{"compound": "BaYbCu2Se2F2", "space_group": "P4mm", "method": "DFT-PBEsol", "reflectance at 589 nm [%]": 24.24, "real refractive index (589 nm)": 2.920, "extinction coefficient at 589 nm": 0.226, "real refractive index (193 nm)": 2.586, "extinction coefficient at 193 nm": 1.935}
{"compound": "PuGaSn", "space_group": "P6/mmm", "method": "v2-sregTM", "reflectance at 589 nm [%]": 60.62, "real refractive index (589 nm)": 3.614, "extinction coefficient at 589 nm": 3.927, "real refractive index (193 nm)": 0.916, "extinction coefficient at 193 nm": 2.365}
{"compound": "Nb8Ta3AlMo4", "space_group": "Pm-3m", "method": "DFT (LDA)", "reflectance at 589 nm [%]": 60.85, "real refractive index (589 nm)": 3.129, "extinction coefficient at 589 nm": 3.862, "real refractive index (193 nm)": 0.876, "extinction coefficient at 193 nm": 2.733}
{"compound": "Nb7Pb", "space_group": "I4/mmm", "method": "DFT-r2SCAN", "reflectance at 589 nm [%]": 58.97, "real refractive index (589 nm)": 3.019, "extinction coefficient at 589 nm": 3.644, "real refractive index (193 nm)": 1.158, "extinction coefficient at 193 nm": 2.751}